Tl3Cs2IBr4 (Cm, #8) | HSE06 hybrid DFT | volumetric mass density 4.895 g/cm³ | average nearest-neighbor distance ⟨d_NN⟩ 3.386 angstrom | a 17.80 angstrom | b 4.918 angstrom | c 12.68 angstrom | conventional unit cell angle β 125.9 degrees
CuCdSi2P4 (I-4, #82) | r2SCAN meta-GGA | volumetric mass density 3.800 g/cm³ | average nearest-neighbor distance ⟨d_NN⟩ 2.297 angstrom | a 5.488 angstrom | c 10.33 angstrom | mean interatomic distance between copper and its 4 nearest neighbouring atoms 2.296 angstrom | mean interatomic distance between cadmium and its 4 nearest neighbouring atoms 2.524 angstrom
Al3LaS6 (R3, #146) | HSE06 hybrid DFT | volumetric mass density 3.542 g/cm³ | average nearest-neighbor distance ⟨d_NN⟩ 2.410 angstrom | a 6.361 angstrom | c 16.55 angstrom | mean interatomic distance between lanthanum and its 6 nearest neighbouring atoms 2.910 angstrom | mean interatomic distance between aluminum and its 6 nearest neighbouring atoms 2.432 angstrom
Ir3Ru2NiBa3Sb4As2 (C2, #5) | r2SCAN meta-GGA | volumetric mass density 8.790 g/cm³ | average nearest-neighbor distance ⟨d_NN⟩ 2.675 angstrom | a 13.12 angstrom | b 6.088 angstrom | c 11.01 angstrom | conventional unit cell angle β 125.9 degrees